With DFT-r2SCAN, we obtain for CsN5 (I4cm) a theoretical band gap of 5.82 eV.

With r2SCAN+rVV10, we obtain for Ga2BaGeTe6 (P1, #1) a theoretical direct band gap of 1.33 eV.